r²SCAN+U predicts that Ba5Co5O13F (space group Cc, No. 9) has a nearest-neighbour Co–O distance of 1.76 Å, a nearest-neighbour Ba–F distance of 2.64 Å and a nearest-neighbour Ba–O distance of 2.70 Å.
r2SCAN meta-GGA predicts that YFe3Si2 (space group P63/mmc, No. 194) has a nearest-neighbour Fe–Si distance of 2.33 Å, a distance between nearest iron atoms of 2.47 Å and a nearest-neighbour Y–Si distance of 2.98 Å.
r2SCAN meta-GGA gives Pd4Ag3Sn (space group I4/mmm, No. 139) a nearest-neighbour Pd–Ag distance of 2.75 Å and a nearest-neighbour Pd–Sn distance of 2.75 Å.
r2SCAN meta-GGA gives ordered Fe3Ga0.5Al0.5 (space group P4/mmm, No. 123) a nearest-neighbour Fe–Al distance of 2.57 Å, a distance between nearest iron atoms of 2.57 Å and a nearest-neighbour Fe–Ga distance of 2.57 Å.
r2SCAN meta-GGA predicts that Sc3PdPt2 (space group P4/mmm, No. 123) has a nearest-neighbour Sc–Pt distance of 2.83 Å and a nearest-neighbour Sc–Pd distance of 2.86 Å.
r2SCAN meta-GGA gives HfMnCo2Ir2Al2 (space group P-4m2) a nearest-neighbour Co–Al distance of 2.57 Å, a nearest-neighbour Mn–Co distance of 2.57 Å, a nearest-neighbour Ir–Al distance of 2.58 Å, a nearest-neighbour Mn–Ir distance of 2.58 Å and a nearest-neighbour Hf–Ir distance of 2.65 Å.
r²SCAN+rVV10 predicts that Ag2CuUCl8 (space group P2/m, No. 10) has a nearest-neighbour Cu–Cl distance of 2.28 Å, a nearest-neighbour U–Cl distance of 2.59 Å and a nearest-neighbour Ag–Cl distance of 2.60 Å.
r2SCAN meta-GGA predicts that BiCuW2O8 (space group P-1, No. 2) has a nearest-neighbour W–O distance of 1.77 Å, a nearest-neighbour Cu–O distance of 1.84 Å and a nearest-neighbour Bi–O distance of 2.35 Å.
r2SCAN meta-GGA gives WMo6Cr (space group P4/mmm) a nearest-neighbour Mo–Cr distance of 2.70 Å, a distance between nearest molybdenum atoms of 2.70 Å and a nearest-neighbour W–Mo distance of 2.72 Å.
r2SCAN meta-GGA predicts that Tm5Re2O12 (space group C2/m, No. 12) has a nearest-neighbour Re–O distance of 1.94 Å and a nearest-neighbour Tm–O distance of 2.15 Å.
r2SCAN meta-GGA gives Er2S3 (space group P21/m, No. 11) a nearest-neighbour Er–S distance of 2.63 Å.
r2SCAN meta-GGA gives YAgMo2O8 (space group P-1, No. 2) a nearest-neighbour Mo–O distance of 1.75 Å, a nearest-neighbour Ag–O distance of 2.27 Å and a nearest-neighbour Y–O distance of 2.28 Å.
r2SCAN meta-GGA predicts that SrCu3Al5 (space group Cmcm) has a nearest-neighbour Cu–Al distance of 2.42 Å and a nearest-neighbour Sr–Cu distance of 3.35 Å.
r2SCAN meta-GGA predicts that Ca2CuSn2 (space group C2/m, No. 12) has a nearest-neighbour Cu–Sn distance of 2.64 Å and a nearest-neighbour Ca–Sn distance of 3.21 Å.
r²SCAN+rVV10 predicts that NiCo2Te6 (space group P-31m, No. 162) has a nearest-neighbour Co–Te distance of 2.53 Å and a nearest-neighbour Ni–Te distance of 2.57 Å.
r²SCAN+U predicts that NiTcO5 (space group C2/c) has a nearest-neighbour Tc–O distance of 1.71 Å and a nearest-neighbour Ni–O distance of 1.90 Å.